Calculated properties

crystal & space group & system & theory & result \\
\hline
BaCu2GeS4 & P3_121, #152 & - & r²SCAN & splitting between the lowest and next conduction bands at the conduction band minimum 0.62 eV; minimum splitting between the top two valence bands near the VBM 0.00 eV; hole effective mass in the lightest direction 0.92 m0; effective hole mass m_h* along the direction of largest mass 3.93 m0; magnitude of the exchange splitting of the valence band edge 0.00 eV; energy separation between the highest and second-highest valence bands at the VBM k-point 0.03 eV \\
Sc2CoAl4Ge2 & I4/mmm, #139 & - & r²SCAN & volumetric mass density 4.41 g/cc; ΔE vs. competing phases -44 meV per atom; atomization energy per atom 4.50 eV atom⁻¹; DOS(E_F) 0.22 per eV per atom \\
HfGeO4 & I41/a & carriers: electrons & HSE06 with spin-orbit coupling where it matters, at 300 K & electron density-of-states effective mass (HSE06) 2.44 m0 \\
Ag2MgGeS4 & I-4 & - & r²SCAN & ΔE_f -0.7 eV atom⁻¹ \\
Fe4GaAl3 & P4/mmm, #123 & - & r²SCAN & V/N 13 Å³/atom \\
TiMoN2 & Pmmn & (001) surface & r²SCAN & r²SCAN adsorption energy of O -1.36 eV; r²SCAN adsorption energy of N -0.92 eV; r²SCAN adsorption energy difference ΔE_N* − ΔE_O* 0.444 eV \\
antiperovskite Fe3PdN & - & - & r²SCAN & total magnetic moment per atom 1.8 μ_B/atom \\
Hf15NbC8N8 & P1 & - & r²SCAN & V/N 12 Å³/atom \\